## rhombohedral La6Ir2CoAu (R3), iridium-site manganese (Mn_Ir) (next to 1 Co and 6 La), 1 in every 6 substituted
hybrid DFT (HSE06) results
near-Fermi-level density of states (DOS, window half-width ≈ 0.4 eV): 0.708 states/eV per atom
spin polarisation near the Fermi level: -7.56 %
net spin magnetization integrated over the cell: 2.894 μB
maximum local spin moment: 4.252 μB

## hexagonal Cu6InSn (P-6m2)
r²SCAN+SOC results
near-Fermi-level density of states (DOS, window half-width ≈ 0.4 eV): 0.276 states/eV per atom

## cubic AuCuSi (F-43m), neutral oxygen at an interstitial site (O_i), 24-atom host supercell
hybrid DFT (HSE06) results
near-Fermi-level density of states (DOS, window half-width ≈ 0.4 eV): 0.274 states/eV per atom

## monoclinic Mn3Co7Pt2 (Pm), cobalt-site nickel (Ni_Co) (site 2 of 4), 1 in every 14 substituted
N12 results
near-Fermi-level density of states (DOS, window half-width ≈ 0.4 eV): 1.569 states/eV per atom
spin polarisation near the Fermi level: 37.52 %
net spin magnetization integrated over the cell: 18.83 μB
maximum local spin moment: 2.487 μB